Computed values

crystal, symmetry, system, theory, remark, result
Cr4N, "Fdd2, orthorhombic", -, PET-OMat-S (machine-learned potential), -, cell volume per atom 10.5 Å³/atom
Al4IrNi2Rh, "R-3m, rhombohedral", "(11-20) facet, 8.3 Å film", HSE06, -, E_vac − EF 4.95 eV
As4Pd3Sr2Ti, "P-4m2, tetragonal", "neutral titanium-on-palladium antisite (5-fold site), 40-atom cell, from the pure elements", PET-OMAD-S (machine-learned potential), -, energy of formation 0.80 eV
CuGe2Hf2, "C2/m, monoclinic", "(100) facet, 8.9 Å film", TASK, -, electronic density of states near the Fermi level (within about 0.2 eV) 0.490 states/eV per atom
Al4Pt2RhRu, "P4mm, tetragonal", "(110) facet, 10.9 Å film", r²SCAN, -, E_vac − EF 4.85 eV
IrNi5, "P-62m, hexagonal", "(10-10) facet, 15.0 Å film", r²SCAN, -, net spin moment 0.78 μB per atom
Y2Ir2O7, Fd-3m, "Sb substituting for Ir, 1 in 8", HSE06, -, electronic density of states near the Fermi level (within about 0.4 eV) 0.159 states/eV per atom
Al5NP4, "I-4, tetragonal", -, LDA, doubtful: it includes the strain energy of another functional's geometry, E_form -0.74 eV atom⁻¹